Q: What does r2SCAN with spin–orbit coupling give for MnNiP (Pnma)?
A: The orbital moments (spins along b, Mn) is 0.004 μB and the orbital moments (spins along c, Mn) is 0.004 μB.

Q: What does r2SCAN with spin–orbit coupling give for VPd9Au2 (P4/mmm)?
A: The orbital moments (spins along c, V) is 0.000 μB and the orbital moments (spins along a, V) is 0.009 μB.

Task: estimate the r2SCAN with spin–orbit coupling result for CaLa2CrO6 (P-1).
Answer: orbital moments (spins along [0.73 0.61 1], Cr) -0.035 μB and orbital moments (spins along [1 −0.10 0.14], Cr) -0.034 μB

Q: What does r2SCAN with spin–orbit coupling give for ScInCrF6 (C2)?
A: The orbital moments (spins along [0.92 0 1], Cr) is -0.010 μB.

Q: What does r2SCAN with spin–orbit coupling give for Rb2LiCrBr6 (P-3m1)?
A: The orbital moments (spins along [110], Br) is 0.002 μB, the orbital moments (spins along [−0.41 0.41 1], Cr) is 0.015 μB and the orbital moments (spins along [−0.41 0.41 1], Br) is 0.002 μB.

Q: What does r2SCAN with spin–orbit coupling give for ordered Hf0.5Ti1.5Fe (P4/mmm)?
A: The orbital moments (spins along c, Fe) is 0.027 μB and the orbital moments (spins along [110], Fe) is 0.033 μB.

Task: estimate the r2SCAN with spin–orbit coupling result for CrPd2Pt5 (I4/mmm).
Answer: orbital moments (spins along [110], Pd) 0.001 μB and orbital moments (spins along c, Pd) 0.004 μB

Task: estimate the r2SCAN with spin–orbit coupling result for Hf2FeCo (P4/mmm).
Answer: orbital moments (spins along c, Hf) -0.027 μB and orbital moments (spins along a, Hf) -0.028 μB